[PBEsol ΔSCF on r²SCAN+rVV10 geometries] clean monoclinic ZrO₂(-111) slab, surface Zr atom (bonded to 6 O, and to N of the adsorbate; 1.0 Å below the adsorbate-free surface's top heavy atom; one of 3 alike) beside intact adsorbed ZrCp(NMe2)3, at a coverage of 0.75/nm² (remark: its lab check passed, but had no case like this; less sure for a transition metal in a compound): core-level Zr 3d5/2 binding-energy shift (relative to the substrate's own line) = -0.04 eV